Computed values

When AgMgZnInTe4 (I-4) is calculated with HSE06 hybrid DFT, the calculated least direct gap is 1.73 eV. We ran AFQMC on cohesion (with the RPA's size correction) on MgSc2ZrO6 (R3) and found that its cohesive energy by AFQMC is 6.84 eV per atom and its share of the cohesive energy that comes from correlation is 30 %. When Al2SnAs2 (P3) is calculated with r2SCAN+rVV10, the density is 4.21 g/cm³, the energy above competing phases is 62 meV/atom and the cohesive energy is 3.84 eV/atom. When Ag3B7O13Cl (F-43c) is calculated with r2SCAN meta-GGA, the magnetic moment is 0.00 μB/atom. We ran r2SCAN meta-GGA on Nb3O5 (Cm) (no spin) and found that its volume is 11.9 Å³/atom. We ran r2SCAN meta-GGA on Ca2La3Ge5 (P-1) and found that its magnetic moment is 0.00 μB/atom. We ran r2SCAN meta-GGA on cubic SiP2O7 (Pa-3) and found that its density is 2.99 g/cm³, its energy above competing phases is 39 meV/atom and its cohesive energy is 5.60 eV/atom. As measured, it has a density of 3.232 g/cm³ (cubic high-temperature form, X-ray density, X-ray powder diffraction). When a (001)-oriented surface of Mg2TiNbO5N (P-1) is calculated with r2SCAN meta-GGA, the surface energy is 1.13 J/m2. We ran r2SCAN+rVV10 on BiRuTaO7 (P-1) and found that its calculated band gap is 0.24 eV. When the (01-15) surface of W2Re10C7 (R-3m) is calculated with r2SCAN meta-GGA, the work function is 4.97 eV. We ran r2SCAN+U on Fe2V2O7 (C2/c) and found that its largest altermagnetic splitting is 0.20 eV, its mean altermagnetic splitting is 0.019 eV and its lead of the best altermagnetic order over the best other is 1.6 meV per magnetic atom. We ran r2SCAN meta-GGA on BaPd3Si5 (C2/m) and found that its formation energy is -0.50 eV/atom.